## NaGaAs (space group C2/m)
DFT-PBEsol results
shear modulus (VRH average): 15.63 GPa
isotropic Young's modulus in the Voigt–Reuss–Hill (VRH) scheme: 40.95 GPa
VRH Poisson's ratio: 0.309
polycrystalline longitudinal elastic wave velocity vl: 3.749 km/s
transverse sound velocity vt of the polycrystalline aggregate: 1.969 km/s
elastic Debye temperature θD: 230.5 K